We ran DFT-LDA on CsCl-type CsI and found that its static dielectric constant is 7.0. In experiments on it, the static permittivity is 6.46 (CsCl structure, 200 K).
We ran PBE+U on Bi2Mo3O12 [P21/c] and found that its static dielectric constant is 26.0. Experiment gives it a static permittivity of 19 (ceramic, at microwave frequency).
When Be3Al2Si6O18 [P6/mcc] is calculated with GGA-PBEsol, the static dielectric constant is 5.5. Experiment gives it a static permittivity of 6.75 (beryl).
When geikielite (MgTiO3) [R-3] is calculated with r2SCAN0, the static dielectric constant is 16.7. As measured, it has a static permittivity of 16 (ceramic, at 1 MHz).